Tl2Pb2IrO6 in P-1 by DFT-r2SCAN => formation energy per atom -0.92 eV per atom
Sr6ON2F3 in C2/m, No. 12 by DFT-r2SCAN (remark: metallic, and in good metals electrons carry most of the heat) => B/G ratio 3.09, longitudinal wave speed cL 4.26 km/s, vt 2.03 km/s, vm 2.28 km/s, θ_Debye 253 K, minimum lattice thermal conductivity 0.64 W/m-K
Ti2Ni2PdPtAl2 in P-4m2, No. 115 by DFT-r2SCAN => 3d-projected local density of states at the Fermi level per eV per titanium atom 1.33, 3d-projected local density of states at the Fermi level per eV per nickel atom 0.94, 4d-projected local density of states at the Fermi level per eV per palladium atom 0.36, 5d-projected local density of states at the Fermi level per eV per platinum atom 0.38, 3p-projected local density of states at the Fermi level per eV per aluminum atom 0.37
K2HfF6 in C2/c, No. 15 by r2SCAN shifted to the HSE06 gap => n(589 nm) at 24° from c 1.48, refractive index along the b axis at 589 nm 1.50, real part of the refractive index at 589 nm with the electric field 23° off the a axis 1.51 [lab value: refractive index = 1.461 (monoclinic, single crystal, greatest principal value)]
SrRhGeSi2 in I4mm, No. 107 by DFT-r2SCAN => 4d-projected local density of states at the Fermi level per eV per strontium atom 0.24, 4d-projected local density of states at the Fermi level per eV per rhodium atom 0.37, 4s-projected local density of states at the Fermi level per eV per germanium atom 0.033, 4p-projected local density of states at the Fermi level per eV per germanium atom 0.31, 3p-projected local density of states at the Fermi level per eV per silicon atom 0.26
C5H10N10O2 in P-1 by r2SCAN+rVV10 => average atomic basin volume of carbon from Bader analysis 7.7 Å^3, average atomic basin volume of hydrogen from Bader analysis 5.1 Å^3, average atomic basin volume of oxygen from Bader analysis 15.4 Å^3, average atomic basin volume of nitrogen from Bader analysis 13.6 Å^3
Sc3Ir2Zn in Cmmm by DFT-r2SCAN => plasma energy 4.48 eV, Fermi-surface rms average of vF 5.01 ×10⁵ m/s, ρλ 13.2 ×10⁻¹⁶ Ω m², smallest principal plasma frequency 4.00 eV, maximum plasma frequency 4.89 eV, ρλ product along the best axis 10.8 ×10⁻¹⁶ Ω m²
C12H23NO6 in P1, No. 1 by r2SCAN+rVV10 => E above hull 129 meV per atom, cohesive energy per atom 4.43 eV per atom, theoretical density 1.31 g cm⁻³